Simulation summary

| compound | symmetry | system | method | remark | result |
|---|---|---|---|---|---|
| Mg3Ga9O16 | P-4m2 | - | r²SCAN | - | mean atomic volume 10.5 Å³/atom |
| K3C4S | R-3m | - | GGA-PBEsol | - | formation enthalpy -0.41 eV/atom |
| Mg4HfW2O12 | R-3 | - | r²SCAN | - | mean atomic volume 10.7 Å³/atom |
| SrTa2Si4O14 | Amm2 | - | HSEsol | - | mean atomic volume 14.0 Å³/atom |
| Ca2PdH4 | Pnma | (010) surface | r²SCAN | - | surface formation energy 0.61 J/m^2 |
| Ta2NbB2 | P4/mbm | (111) surface | r²SCAN | - | surface formation energy 3.30 J/m^2 |
| Mg8AlO | P-3m1 | - | r²SCAN | - | net magnetic moment μ 0.00 μB per atom |
| HgZnBe2Te4 | P-4m2 | - | r²SCAN | - | high-frequency dielectric constant ε∞ (r2SCAN) 8.32 |
| HgCd3In2As2S4 | P1 | (210) surface | r²SCAN | - | surface formation energy 0.39 J/m^2 |
| InTaN2 | I-42d | (213) surface | r2SCAN+rVV10 | perhaps lowered by a distortion | surface formation energy 0.93 J/m^2 |
| KBaTiNbO6 | R3m | - | r²SCAN | - | crystal density 5.28 g/cm³; energy above the convex hull of competing phases 6 meV/atom; cohesive energy per atom 6.19 eV/atom |
| Na6Cu3MnTi2O12 | C2/m | - | r2SCAN+U | - | mean atomic volume 10.5 Å³/atom |
| Mg4CdS5 | Cmc2_1 | - | r²SCAN | - | bulk modulus B 60 GPa |
| POBr | P2_12_12_1 | - | r2SCAN+rVV10 | - | mean atomic volume 22.6 Å³/atom |
| GaAl2P3 | Cc | - | r²SCAN | - | crystal density 2.93 g/cm³; energy above the convex hull of competing phases 3 meV/atom; cohesive energy per atom 4.03 eV/atom |
| Ti4ON4 | I4/mmm | double counting: following, bands: r2scan, kelvin: 600, wavelength: 633 | r2SCAN+DMFT at 600 K with no U on the anions | - | Eg from paramagnetic DMFT optics 0.0 eV; reflectivity at 633 nm (DMFT) 18 %; absorption coefficient at a wavelength of 633 nm from dynamical mean-field theory 16.8 per μm; optical spectral weight ratio SW_DMFT/SW_band (0.5 eV cutoff) 91 %; solar absorptivity of the planar metal surface from dynamical mean-field theory 56 %; T_vis of a 10 nm film from DMFT 72 % |